La<sub>4</sub>Te<sub>2</sub>SeS [P2/m, no. 10] by HSE06 => theoretical E<sub>g</sub> 0.00 eV
EuGaGe [P6<sub>3</sub>/mmc, no. 194] by r2SCAN => interband part of Im ε(ω) at a photon energy of 0.5 eV 28, interband part of Im ε(ω) at a photon energy of 0.75 eV 26, interband part of Im ε(ω) at a photon energy of 1 eV 21, interband part of Im ε(ω) at a photon energy of 1.25 eV 18, interband part of Im ε(ω) at a photon energy of 1.5 eV 15, interband part of Im ε(ω) at a photon energy of 2 eV 16
Li<sub>2</sub>ScNpSe<sub>4</sub> [P2/m, no. 10] by r2SCAN => conduction-band effective mass along b 0.31 m₀, electron effective mass at 4° from c* 0.54 m₀, electron effective mass at 4° from the a axis 0.91 m₀
C23H15NO [P-1] by r²SCAN+rVV10 => electron DOS mass m<sub>de</sub> 3.7 m₀, effective density of states at the conduction band edge at 300 K 1.8e+20 cm⁻³, energy separation to the next conduction band 0.28 eV, effective mass of a hole (m*<sub>h</sub>) 11 m₀, hole density-of-states effective mass 8.4 m₀, N<sub>v</sub> at 300 K 6.1e+20 cm⁻³